Simulation summary

Compound, Symmetry, Theory, Result
BaIn2Sr, Pmm2, r2SCAN, shear modulus 12.7 GPa; Young's modulus of elasticity 32.6 GPa; Poisson's ratio σ 0.28; theoretical density 5.34 g/cc; bulk modulus of elasticity 23.9 GPa; elastic anisotropy (universal index) 1.3
IrK2O7Sm2, R-3c, r2SCAN, VB1–VB2 splitting in the spin channel of the VBM 0.00 eV